First-principles data

| Formula | System | Functional | Remark | Result |
|---|---|---|---|---|
| OH-terminated α-cristobalite SiO2(101) with 4.9 OH nm⁻² as single silanols | reaction O-Si(NCO)3* + H2O → O-Si(NCO)2(OH)* + HNCO (co-reactant's ligand exchange; following O-H* + Si(NCO)4 → O-Si(NCO)3* + HNCO; the grafted Si is bonded to one O of the surface), 1.63 nm² cell | r²SCAN+rVV10 | not checked against measurements | adsorption energy E_ads of the reactant (negative = exothermic) -0.76 eV; E(separated products) − E(separated reactants) -0.29 eV; overall reaction energy at the most favourable site found (isolated reactants → isolated products) -0.42 eV; relative energy of the adsorbed product state before desorption (separated reactants = 0) -0.80 eV; energy required to desorb the gaseous product 0.51 eV |
| Si(111), with one H on each top Si atom | etch step (*Si)3Si• + C2F6(g) → (*Si)3SiF + CF3(CF2)(g) (the dangling bond taking F from C2F6), 1.15 nm² cell | HSE06-D3(BJ)//r²SCAN+rVV10 | not checked against measurements | adsorption energy E_ads before reaction (negative = exothermic) -0.16 eV; E(separated products) − E(separated reactants) -0.36 eV; relative energy of the adsorbed product state (separated reactants = 0) -0.56 eV; E_des of the gaseous product 0.20 eV |